{"compound": "K2Pt3HfS6", "space_group": "R-3m", "method": "Meep, on r2SCAN with the gap of HSE06", "ER of the wire-grid polarizer (WGP) at 193 nm [dB]": 32.5, "193 nm transmittance as a wire-grid polarizer [%]": 26}